{"formula": "monoclinic ZrO₂", "sg": "P2₁/c", "case": "carbon substituting for oxygen complexed with chlorine substituting for oxygen, charge 0, spin 1/2, on the O site with 4 Zr at a mean 2.21 Å and the O site with 3 Zr at a mean 2.09 Å, about C1 symmetry, nucleus: Zr with 6 O at 2.07 to 2.36 Å and 1 C at 2.21 Å, 2.21 Å from the atom with the most spin", "xc": "DFT-HSE06", "remark": "this charge is never the stable one; the isotropic part lacks core polarization", "axial hyperfine parameter b of ⁹¹Zr (defined by A∥ = a + 2b) [MHz]": -17.7}
{"formula": "HfZrO4", "sg": "Pc", "case": "Sr on Hf's site next to interstitial H, polar orthorhombic phase, Hf and Zr in alternate (001) planes, charge 0, spin 1/2, about C1 symmetry, nucleus: Zr with 7 O at 2.02 to 2.29 Å, 4.02 Å from the atom with the most spin", "xc": "DFT-HSE06", "remark": "this charge is never the stable one; the isotropic part lacks core polarization", "axial hyperfine parameter b of ⁹¹Zr (defined by A∥ = a + 2b) [MHz]": -5.15}